r2SCAN with semicore states run on indium zinc oxide (amorphous, 1 In per 1 Zn), O atom (bonded to 2 In and 2 Zn at 2.01 to 2.18 Å), pristine structure from quench run 3 (remark: such values missed their lab check; a learned potential made the glass) finished: quadrupole coupling C_Q of ¹⁷O = 2.66 MHz
PBEsol ΔSCF on HSE06 geometries run on HfO2/SiO2 on Si0.5Ge0.5(001) strained to Si, Si atom (bonded to 4 O at 1.60 to 1.63 Å; 2.5 Å into the amorphous SiO2 from the SiO2/HfO2 interface nearest the channel's upper face) in a stack (remark: atoms' shifts narrowly missed their lab check; one small model of the interface; the alloy is an ordered stand-in; the frozen core made Si's shifts 12% too large in test molecules; includes this model's interface dipole) finished: core-level Si 2p binding-energy shift (relative to the mean line inside the Si0.5Ge0.5) = 3.27 eV, initial-state part of the Si 2p shift (relative to the mean line inside the Si0.5Ge0.5) = 1.11 eV, final-state (screening) part of the Si 2p shift (relative to the mean line inside the Si0.5Ge0.5) = 2.16 eV
r²SCAN run on monoclinic zirconia, Cr substitutional on Zr, most stable geometry for each charge state (remark: not checked against measurements) finished: transition level above valence band (0/-1) = 1.21 eV, pressure coefficient of the transition level's height above the valence band (0/-1) = 10 meV/GPa, pressure coefficient of the transition level's depth below the conduction band (0/-1) = -10 meV/GPa
r2SCAN with semicore states run on low-density a-InGaZnO₄ model with ρ = 4.75 g·cm⁻³, Ga atom (bonded to 4 O at 1.84 to 1.88 Å), pristine structure from quench run 8 (remark: such values missed their lab check; a learned potential made the glass) finished: quadrupole coupling C_Q of ⁷¹Ga = -9.6 MHz
r2SCAN ΔSCF run on TaN(001)/a-HfO₂/TaN(001) stack with 4.8 extra O atoms per nm², O atom (bonded to 2 Ta at 2.16 to 2.23 Å and 2 Hf at 2.22 to 2.31 Å; 1.8 Å from the defect's centre; 1.9 Å into the amorphous HfO2 from the electrode's outer plane) at an O vacancy (2.0 Å into the amorphous HfO2 from the electrode's outer plane) in a stack (remark: atoms' shifts narrowly missed their lab check; one small model of the interface; the stack has a lower, rebuilt form; includes a wider rearrangement of the stack; atoms move off their sites; a lower structure may be missing; the shift's zero is unsure by a few tenths of an eV) finished: core-level O 1s binding-energy shift (relative to the mean line 3 to 5.5 Å from the metal in the amorphous HfO2 without the defect) = -0.33 eV
scalar-relativistic LDA run on an isolated pair of neutral Sc and Zn atoms, lowest electronic state found, relative to the separate atoms (remark: not checked against measurements) finished: interaction energy (1.8 Å apart) = 2.916 eV, interaction energy (2 Å apart) = 0.951 eV, interaction energy (2.2 Å apart) = 0.032 eV, interaction energy (2.4 Å apart) = -0.323 eV, interaction energy (2.6 Å apart) = -0.382 eV
ωB97M(2)//PBE0-D3(BJ) run on gas-phase reaction HfHCl3 → HfHCl2 + Cl (remark: not checked against measurements) finished: bond dissociation enthalpy at 298 K = 523.6 kJ/mol
PBEsol + transition-state theory with r2SCAN vibrations run on zirconium disilicide (ZrSi₂) in Cmcm, Si-rich by 0.2 at.% (remark: the same calculation in r2SCAN missed its lab check on diffusion in compounds; a lower path may exist) finished: Arrhenius activation energy at 300 °C of the net-transport (not tracer) diffusivity of Si (along b) = 3.50 eV, log10 of the net-transport (not tracer) diffusivity of Si in cm²/s at 100 °C (along b) = -46.2, log10 of the net-transport (not tracer) diffusivity of Si in cm²/s at 300 °C (along b) = -29.8, log10 of the net-transport (not tracer) diffusivity of Si in cm²/s at 400 °C (along b) = -25.2
r2SCAN with half a core hole run on a-InGaZnO (In:Ga:Zn = 2:1:1), O atom (neighbours Zn at 1.93 Å (which has 4 O), Zn at 1.95 Å (4 O), In at 2.14 Å (6 O), Ga at 2.16 Å (5 O); 3.12 Å from the defect) at an O vacancy (charge 0; the missing O was bonded to 1 Ga and 2 Zn; nearest metals Ga at 1.6 Å, Zn at 1.6 Å, Zn at 2.8 Å, Zn at 3.0 Å and Zn at 3.3 Å) (remark: such values missed their lab check; a learned potential made the glass) finished: shift of the onset of the O K-edge absorption (relative to the same atom without the defect) = 0.21 eV, shift of the centroid of the O K-edge absorption (relative to the same atom without the defect) = 0.22 eV
r²SCAN run on a-InGaZnO (In:Ga:Zn = 4:1:1), O atom (bonded to 2 In and 1 Zn at 1.92 to 2.09 Å), pristine structure from quench run 2 (remark: such values missed their lab check; a learned potential made the glass) finished: quadrupole coupling C_Q of ¹⁷O = 4.25 MHz, field-gradient asymmetry η = 0.30
DLPNO-CCSD(T)/CBS//B3LYP-D4 plus ωB97M-V/SMD solvation run on CH₃COOH + Si(OH)₃(NH₂) → Si(OH)₃(OC(O)(CH₃)) + NH₃ in water, 1 M in pure H2O, no dissociation, no explicit solvent waters (remark: checked against only a few measurements) finished: Gibbs energy of reaction at 25 °C = -22.3 kJ/mol
ωB97M-V//ωB97X-D3(BJ) run on the gas-phase dissociation IrMeF⁻ (rearranged) → IrMe⁻ + F (remark: not checked against measurements; unsure, as CCSD(T) disagrees; includes a large, rough spin-orbit shift; a ground state's spin is unsure) finished: dissociation energy at 0 K = 5.17 eV
PBEsol (partly with r2SCAN force constants) + T-matrix and Boltzmann transport run on 3C-silicon carbide in F4̄3m, Cu interstitial, net charge +1 per defect, number density 1 x 10^20/cm^3, scattering by free charge carriers excluded (remark: the same calculation in r2SCAN missed its lab check on dopants that give free carriers; the defect's scattering is probably a little low; may not be converged in the phonon mesh) finished: reduction of the lattice thermal conductivity at 300 K = 58 %, added thermal resistivity at 300 K = 2.8 m K/kW
HSE06 ΔSCF run on Si(001) with an overlayer of SiO₂ (model 3), O atom (bonded to 2 Si at 1.61 to 1.68 Å with an angle of 134°; 3.3 Å from the defect's centre; 0.8 Å into the amorphous SiO2 from the interface) at a Si dangling bond (backed by three Si) (charge -1; 0.6 Å into the Si from the interface) in a stack (remark: atoms' shifts narrowly missed their lab check; one small model of the interface) finished: core-level O 1s binding-energy shift (relative to the mean line inside the amorphous SiO2 without the defect) = -1.70 eV
rev-vdW-DF2 run on CHC on N/Ru(0001) at an N precoverage of 3.9 atoms/nm², cell cross-section 1.02 nm^2 (remark: the layer rearranges into a higher form than its reference, and a lower one may exist; the search may have missed a lower arrangement of the layer) finished: net Bader charge on the adsorbate = -0.68 e, work function change on adsorption = -0.20 eV, highest harmonic wavenumber of the adsorbate = 3052 cm-1
transition-state theory on ωB97M-V//r2SCAN+rVV10 run on Ge(110) surface with its remaining dangling bonds terminated by H, reaction Si2H5* → SiH* + SiH4(g) (elimination from an adsorbed fragment; the group's SiH3 leaves with one of its own H atoms) at two bonded surface atoms (Ge-Si2H5 and Ge-H), periodic surface cell, 1.36 nm² (remark: not checked against measurements; the products lie above the transition state) finished: log10 of the rate constant of crossing the barrier in s⁻¹ (300 °C) = -2.8, log10 of the rate constant of crossing the barrier in s⁻¹ (400 °C) = -0.4, log10 of the rate constant of crossing the barrier in s⁻¹ (500 °C) = 1.3
DD-RSH-CAM run on rhombohedral germanium telluride, Al interstitial (remark: the guest may have taken a host atom's site; this charge state isn't settled) finished: distance from the Al atom to its nearest neighbour, Ge (charge -1) = 2.50 Å
r2SCAN+rVV10 run on a 6-atom Rh cluster on Ag(111), lowest form found, unreacted with the surface (remark: this method missed its lab check) finished: binding energy per atom against isolated adatoms (positive if bound) = 1.35 eV, energy to detach one atom as an isolated adatom = 1.69 eV, energy per atom relative to the bulk metal = 1.66 eV, binding energy per atom against free atoms (positive if bound) = 4.13 eV, energy to split into adsorbed clusters of 4 and 2 atoms = 2.00 eV, energy to split into adsorbed clusters of 3 and 3 atoms = 2.16 eV
r2SCAN-D4//PBE0-D3(BJ) run on gas-phase reaction SiH2(NEt2)2 → Si(NEt2)2 + H2 (remark: the same calculation in ωB97M-V missed its lab check) finished: activation enthalpy at 298 K (one step) = 279.4 kJ/mol
HSE06 run on ordered Hf₀.₅Zr₀.₅O₂ in Pc, N interstitial, polar orthorhombic phase, Hf and Zr in alternate (001) planes, charge -2, spin 1/2, about C1 symmetry, nucleus: O with 1 Zr at 2.05 Å and 2 Hf at 2.06 to 2.19 Å, 2.44 Å from the atom with the most spin (remark: this charge is never the stable one) finished: isotropic ¹⁷O hyperfine coupling a = -19.2 MHz, axial ¹⁷O hyperfine coupling b (A∥ = a + 2b) = -7.04 MHz, quadrupole coupling eQVzz/h of ¹⁷O = 1.23 MHz, field-gradient asymmetry η = 0.19, net spin on the atom (in its Voronoi cell) = 0.042 electrons, net s spin on the atom (in its PAW sphere) = 0.002 electrons
r²SCAN run on sinoite (disilicon dinitride oxide), F substitutional on O, charge +1, Cs symmetry, atom: the defect's F, with 2 Si as neighbours finished: on-site force constant (stiffest axis, with all other atoms held) = 14.9 eV/Å², on-site force constant (middle axis, with all other atoms held) = 5.18 eV/Å², on-site force constant (softest axis, with all other atoms held) = 3.80 eV/Å²
PBEsol run on monoclinic Hf₀.₅Zr₀.₅O₂, space group P21/c, with Sc on 3.12% and Ta on 3.12% of cation sites, stress-free, Hf₁₅Zr₁₅ScTaO₆₄ SQS supercell, one configuration (remark: not checked against measurements) finished: energy relative to the polar Pca21 phase = -57.0 meV per formula unit
HISS run on diamond cubic silicon, Pd-H pair (Pd_Si–Hᵢ), total spin moment of 0 μB in the +1 charge state and 1 μB in the 0 charge state (remark: such values missed their lab check) finished: relaxation energy (charge +1, from the geometry of charge 0) = 0.13 eV, Huang Rhys factor (charge +1, from the geometry of charge 0) = 6.7, effective phonon energy (charge +1, along the +1/0 configuration coordinate) = 20 meV, relaxation energy (charge 0, from the geometry of charge +1) = 0.12 eV, Huang Rhys factor (charge 0, from the geometry of charge +1) = 6.3, effective phonon energy (charge 0, along the +1/0 configuration coordinate) = 19 meV
B2GP-PLYP-D3(BJ)//ωB97X-D3(BJ) run on ion-pair process e⁻ + SnCl₂(AsH₃) → [SnCl₂]⁻ + [AsH₃]⁺ + e⁻ (gas phase) (remark: not checked against measurements) finished: thermochemical threshold energy at 0 K = 8.51 eV
harmonic transition-state theory on RPBE//rev-vdW-DF2 run on bond scission of adsorbed CH₃CH that gives CH₃C* and H* on platinum (111) finished: log10 of the forward rate constant in s⁻¹ (200 °C) = 11.1, log10 of the forward rate constant in s⁻¹ (300 °C) = 11.4, log10 of the forward rate constant in s⁻¹ (400 °C) = 11.6, log10 of the backward rate constant in s⁻¹ (300 °C, per site at unit coverages) = 3.4
harmonic transition-state theory on RPBE//rev-vdW-DF2 run on reaction Sc(acac)2* → Sc(acac)* + acac* on Sc/Si-terminated ScSi(010) (axes c < a < b), acac: acetylacetonate (remark: the program warned about an electronic state; only an estimate, as no saddle converged) finished: log10 of the forward rate constant in s⁻¹ (200 °C) = -7.0, log10 of the forward rate constant in s⁻¹ (300 °C) = -3.5, log10 of the forward rate constant in s⁻¹ (400 °C) = -1.0, log10 of the backward rate constant in s⁻¹ (300 °C, per site at unit coverages) = 10.6
r²SCAN run on monoclinic HfO2 in P21/c, S on O's site next to interstitial H, charge -1, at a 3-fold site of O, C1 symmetry, local vibrational mode: the 2nd highest of 3 finished: share of the mode's kinetic energy (on the defect's H) = 0.97
ωB97M-V/SMD//B3LYP-D4 run on ZrO₂ model cluster Zr(OH)₃-OZr(OH)₃ at the second transition state of its zirconium–oxygen bond scission by HF in aqueous medium, 3 further explicit waters, etchant at 1 mol/L, a path on which the metal first binds the new group; at this point: Zr-O breaks finished: Zr-O Wiberg bond order (bond to the leaving group) = 0.05, intrinsic atomic orbital charge on the central Zr = 1.83 e, intrinsic atomic orbital charge on the leaving O = -0.85 e
PBEsol run on Lu-doped monoclinic HfO₂ (P21/c) with Lu on 6.25% of cation sites and charge-compensating vacancies on 1.56% of O sites, stress-free, Hf₃₀Lu₂O₆₃ SQS supercell, one configuration (remark: not checked against measurements) finished: mean optical permittivity = 4.89
r2SCAN+rVV10//rev-vdW-DF2 run on the reaction CH3CH2CH2C* → CH3CH2CHC* + H* on Al-terminated RuAl(100) (remark: not checked against measurements) finished: reaction energy (each species adsorbed separately) = 0.14 eV
RPBE + dilute-defect thermodynamics run on Ni-Al compound Ni₅Al₃ in Cmmm, Al-site vacancy, Al on Wyckoff site 4j, axes chosen so that a < b (remark: not checked against measurements) finished: effective formation energy at low temperature (stoichiometric crystal) = 1.77 eV
r2SCAN ΔSCF on r2SCAN+rVV10 geometries run on amorphous SiO₂ surface with OH at an areal density of 4.1 nm⁻², C atom (in a molecule with no bond to the surface; bonded to 2 H, O and C; one of 4 alike) of intact adsorbed Si(OEt)4, adsorbed at an areal density of 0.69/nm² (remark: not checked against measurements; one small patch, and a learned potential made the glass; the surface is metastable, as it has a lower form) finished: core-level C 1s binding-energy shift (relative to C bonded to 2 H, O and C in gaseous Si(OEt)4) = 0.21 eV, initial-state part of the C 1s shift (relative to C bonded to 2 H, O and C in gaseous Si(OEt)4) = 0.75 eV, final-state (screening) part of the C 1s shift (relative to C bonded to 2 H, O and C in gaseous Si(OEt)4) = -0.54 eV